When Co substituting for Ti in 1T-titanium ditelluride (substituted fraction x = 1/9) is calculated with rVV10, the average DOS within approximately ±0.4 eV of the Fermi level is 0.580 states/eV per atom.
When a neutral N vacancy (next to 4 Hf and 2 Nb) in Hf₄NbC₂N₃ (No. 12) (periodic cell with 30 atoms) is calculated with DFT (PBEsol), the average DOS within approximately ±0.4 eV of the Fermi level is 0.301 states/eV per atom.